Computed values

compound; case; theory; remark; result
CHNH* → CH* + NH* step on the Si-terminated IrSi(011) surface, indexed with b < a < c; -; optB88-vdW//rev-vdW-DF2; not checked against measurements; reaction energy E_rxn, non-interacting separate adsorbates 1.54 eV
amorphous Al2O3 with 7.2 OH per nm²; "reaction MoCl5 → MoCl4* + Cl* at a full inhibitor layer of acetic acid (bound by AcOH + OH* → C2H3O2* + H2O; 5.4 per nm²), less one molecule per cell,, 1.11 nm² cell"; optB88-vdW//r2SCAN+rVV10; "not checked against measurements; one patch of a glass that a learned potential made; the reference layer relaxed to a lower form; the slab has a lower form"; energy change of reaction from isolated reactants to adsorbed products 1.13 eV
reaction Co(CH₂CHCH₂)* + H* → Co* + CH₃CHCH₂* on Si-terminated CoSi₂(111); -; optB88-vdW//rev-vdW-DF2; this method puts whole depositions too far uphill; reaction energy E_rxn, non-interacting separate adsorbates 0.65 eV
the reaction Rh(CH3CH(CH2)CH3)(PF3)2* → Rh(PF3)2* + CH3CH(CH2)CH3* on Al/Rh-terminated RhAl(110); -; optB88-vdW//rev-vdW-DF2; this method puts whole depositions too far uphill; reaction energy E_rxn, non-interacting separate adsorbates -0.42 eV